DFT results

hexagonal NiMg₂ by vdW-DF-C09 => density of states N(E) averaged over approximately E_F ± 0.4 eV 0.511 states/eV per atom
Pt-Hg-In compound PtHgIn (P3m1, #156), P3m1 configuration, 67% heteroatomic pairs by r²SCAN => density of states N(E) averaged over approximately E_F ± 0.4 eV 0.373 states/eV per atom
ordered Zr₀.₅Hf₀.₅Ge (Pmmn, #59), lattice parameters set to ZrTiGe₂ values by PW91 => density of states N(E) averaged over approximately E_F ± 0.4 eV 0.392 states/eV per atom
Mn-Fe-Ni compound MnFe₂Ni₉ (P4/mmm, #123), biaxially strained by +0.75% in the (001) plane by RPBE => density of states N(E) averaged over approximately E_F ± 0.4 eV 0.755 states/eV per atom, spin polarization near the Fermi level -38.75 %, maximum site-projected spin moment 3.192 μ_B
Ru-Cu-Al compound Ru₂Cu₅Al₅ (R3, #146), (0001)-plane biaxial strain: +2%, cell clamped out of plane by GGA-PBE => density of states N(E) averaged over approximately E_F ± 0.4 eV 0.452 states/eV per atom, strain energy per atom 9.186 meV atom⁻¹, average in-plane stress (tensile positive) 5.238 GPa
Sn2S2SeTe (P3m1), P3m1 order with 30% unlike pairs by LDA => density of states N(E) averaged over approximately E_F ± 0.4 eV 0.272 states/eV per atom
InVC2 (P3m1), P3m1 order with 40% unlike pairs by PBE+SOC (remark: doubtful: a label or description may not fit the structure that was computed) => density of states N(E) averaged over approximately E_F ± 0.4 eV 0.347 states/eV per atom
Nb4Cr4CN3 (Amm2), +2.25% shear strain between [100] and [010] by GGA-PBEsol => density of states N(E) averaged over approximately E_F ± 0.4 eV 0.419 states/eV per atom, strain energy per atom 5.193 meV atom⁻¹, τ 6.665 GPa